Computed values

gaseous germanium tetraiodide (GeI4), I atom (bonded to Ge; one of 4 alike), one molecule in free space
functional: r2SCAN+rVV10
bond length I-Ge: 2.51 Å